Simulation summary

zircon gadolinium orthovanadate, +1.5% strain along [110], no Poisson relaxation by r2SCAN meta-GGA → net spin moment 1.17 μB per atom
CdLiRbSe<sub>2</sub> (I-4m2, No. 119) by SevenNet-0 (machine-learned potential) (remark: without LO-TO splitting) → top zone-centre optical mode 274 cm-1
CuV (Pm-3m, No. 221) by DFT (PBEsol) → average volume per atom 12.4 Å³ per atom
In<sub>3</sub>Se<sub>2</sub>S (Immm, No. 71) by r2SCAN meta-GGA → density 6.067 g cm⁻³, average nearest-neighbour interatomic distance 2.839 Å, a-axis lattice constant 4.080 Å, length of lattice vector b 5.817 Å, c-axis length 12.33 Å, ⟨d⟩ from the In site to its 6 NNs 2.900 Å